First-principles data

1. cubic Y2O3, Hf_{Y} defect, ground-state structure at each charge state q: DD-r2SCAN (remark: its two charges lie on unlike sites or axes; not checked against measurements) (−1/0) CTL above the VBM 6.37 eV, pressure coefficient of the (0/-1) charge transition level with respect to the valence band edge 26 meV/GPa, pressure coefficient of the energy separation from the (0/-1) level up to the CBM 3 meV/GPa
2. sapphire (Al2O3), Br_{O} defect: DD-RSH-CAM (remark: a lower state may be missing; the host's gap may be too wide; this method missed its lab check) (−1/+1) CTL above the VBM 8.90 eV, (−1/+1) CTL below the CBM 1.08 eV
3. extra Mo atom in PSG with P:Si = 1:8, cell average, taking the minimum-energy configuration from each cell: PBEsol on r2SCAN geometries (remark: not checked against measurements; the glass is a bond-switching model) (+2/+3) CTL above the VBM 0.74 eV, (0/+2) CTL above the VBM 1.52 eV
4. A-La2O3, O_{i}-Si_{La} associate, ground-state structure at each charge state q: hybrid DFT (HSE06) (remark: the pair may not be bound; not checked against measurements) (+1/+2) CTL above the VBM 1.08 eV, pressure coefficient of the (+2/+1) charge transition level with respect to the valence band edge 8 meV/GPa, pressure coefficient of the energy separation from the (+2/+1) level up to the CBM -2 meV/GPa